Calculated properties

| Compound | Space group | Functional | Bulk modulus [GPa] |
|---|---|---|---|
| Ta35WN18 | P1 | r²SCAN | 301 |
| CsSc5Zr2Te12 | C2/m, No. 12 | r²SCAN+rVV10 | 24 |
| TlBa2RhNb2O9 | P-3m1, No. 164 | r²SCAN | 178 |
| Tb2ScNi2 | R-3 | r²SCAN | 68 |
| rhombohedral Ca3SiO5 | R3m, No. 160 | r²SCAN | 109 |
| Al(PO3NH3)(SO4) | P3, No. 143 | r²SCAN+rVV10 | 47 |
| Ti3Cr3O | Fd-3m, No. 227 | r²SCAN | 212 |
| (CH4)(S8)2 | P-4, No. 81 | r²SCAN+rVV10 | 9 |
| TiMo6S14Cl12 | R-3m | r²SCAN+D4 | 24 |
| Tl(IO3)(SeO4) | P1 | r²SCAN+rVV10 | 34 |
| Ca5Mg4Si4 | I4/m, No. 87 | r²SCAN | 47 |
| In4SnSe2S6 | Pmma, No. 51 | r²SCAN+rVV10 | 49 |
| Ba3GeO | Pnma, No. 62 | r²SCAN+rVV10 | 42 |
| PrOsSi | I4_1md, No. 109 | r²SCAN | 124 |
| HfIr5Ga2 | P4/mmm, No. 123 | r²SCAN | 274 |
| Hf7RuO16 | P1 | r²SCAN | 165 |